Calculations on GePtSb₂Se₄Te (space group #8) with revTPSS (remark: doubtful: it includes the strain energy of another functional's geometry) yield a formation energy of -0.12 eV per atom.

With PBE, we obtain for CoRuSi₄ (space group #123) (8 GPa) a lattice constant a of 3.694 Å, a lattice constant c of 5.869 Å, a density of 5.647 g/cm³, a mean distance to the nearest neighbour of 2.304 Å, a shortest distance from Si to its first shell of neighbours of 2.276 Å and a longest distance from Si to its first shell of neighbours of 2.658 Å.

With PBEsol, we obtain for Ga₂In₃P₅ (space group #44) an electron effective mass of 0.07 electron masses.

With LAK, we obtain for MoN₂Zr (space group #164) (-4.5% (0001) biaxial strain) a density of states within about 0.2 eV of the Fermi level of 0.248 states/eV per atom.